Q: What does r2SCAN give for CuHoIn [P6̄2m]?
A: The energy of formation is -0.51 eV per atom.

Q: What does r2SCAN+rVV10 give for AsSb₂SeSn₄ [Fmm2]?
A: The energy of formation is -0.12 eV per atom.

Q: What does r2SCAN give for AgC₂Na₃O₆ [C2/m]?
A: The energy of formation is -1.58 eV per atom.

Task: estimate the r2SCAN result for AuCuF₆Rb₂ [I4/mmm].
Answer: energy of formation -2.12 eV per atom

Task: estimate the r2SCAN result for GeS (germanium monosulfide) [P2₁2₁2₁].
Answer: energy of formation -0.21 eV per atom
As measured, GeS (Pnma) has a formation enthalpy of -17 kcal/mol (298 K).

Q: What does r2SCAN give for AgSnSrY [F4̄3m]?
A: The energy of formation is -0.52 eV per atom.

Task: estimate the r2SCAN+rVV10 result for BaNiNpSe₃ [Cmcm].
Answer: energy of formation -1.63 eV per atom

Q: What does r2SCAN+U give for CeCoFe₂O₆ [Pnn2]?
A: The energy of formation is -2.06 eV per atom.

Task: estimate the r2SCAN+rVV10 result for SrHfSb2 [R3m].
Answer: energy of formation -0.88 eV per atom

Q: What does r2SCAN give for Fe₄SnZr [F4̄3m]?
A: The energy of formation is -0.13 eV per atom.

Q: What does r2SCAN+rVV10 give for C14H8ClCuN4 [P2/c]?
A: The energy of formation is -0.01 eV per atom.

Q: What does r2SCAN+rVV10 give for C₅H₈BrCuF₂NO₂ [P2₁/m]?
A: The energy of formation is -0.59 eV per atom.